Computed values

When the magnesium titanium bismuth oxide Mg3Ti5BiO15 (P1, No. 1) (far pair) is calculated with DFT (r2SCAN), the computed max. energy gap near EF is 1.092 eV and the computed energy separation between the highest filled and lowest empty states is 1.092 eV.